{"compound": "SiMe2Cl2 adsorbed on hydroxylated anatase TiO2(001), with 4.7 terminal OH per nm²", "system": "molecular adsorption, coverage 0.78 nm⁻²", "method": "r²SCAN+rVV10", "remark": "not checked against measurements; the real surface's reconstruction is left out", "adsorption energy (negative if bound) [eV]": -0.85}
{"compound": "CF on the bare p(2×2)-reconstructed Ge(100) surface with buckled dimers", "system": "molecular adsorption, coverage 0.78 nm⁻²", "method": "HSE06-D3//r²SCAN+rVV10", "remark": "the same calculation in r2SCAN+rVV10 missed its lab check; at best metastable, as a reacted form is lower in r2SCAN+rVV10", "adsorption energy (negative if bound) [eV]": -2.37}
{"compound": "AlEt2Cl adsorbed on α-cristobalite SiO2(101) with 4.9 single silanols per nm²", "system": "molecular adsorption, coverage 0.61 nm⁻²", "method": "HSE06-D3//r²SCAN+rVV10", "remark": "the same calculation in r2SCAN+rVV10 missed its lab check; counts from the monomer, though the vapour can be largely dimers", "adsorption energy (negative if bound) [eV]": -1.59}
{"compound": "NH3 adsorbed on Mo(110) in the presence of 1.7 preadsorbed ethylbenzene molecules per nm²", "system": "1.75 nm² cell, PhEt: ethylbenzene", "method": "rev-vdW-DF2", "remark": "this method missed its lab check on clean surfaces; the search may have missed a lower arrangement of the layer", "adsorption energy E_ads (negative = bound) [eV]": -0.84}